Crystal, Case, Method, Remark, Energy of the solute at its most stable segregation site minus that on a substitutional site in bulk NiSi2 [eV]
aluminum substituted for silicon at the Σ11 (113)[1-10] symmetrical tilt grain boundary in fluorite-structured NiSi2, area per solute atom of 0.72 nm², RPBE, not checked against measurements, 0.04